{"compound": "gaseous Hf(NMe2)3(OSiH3)", "system": "name: tris(dimethylamido)(siloxo)hafnium", "method": "ωB97M-V//ωB97X-D3(BJ)", "N 2p character of the vertically ionized orbital [%]": 68, "H 1s character of the vertically ionized orbital [%]": 18, "Hf 5d character of the vertically ionized orbital [%]": 7, "root-mean-square radius of the orbital emptied on vertical ionisation [Å]": 1.6}
{"compound": "gaseous Hf(SiCl3)(NMe2)3", "system": "name: tris(dimethylamido)(trichlorosilyl)hafnium", "method": "ωB97M-V//ωB97X-D3(BJ)", "N 2p character of the vertically ionized orbital [%]": 67, "H 1s character of the vertically ionized orbital [%]": 17, "Hf 5d character of the vertically ionized orbital [%]": 10, "root-mean-square radius of the orbital emptied on vertical ionisation [Å]": 1.6}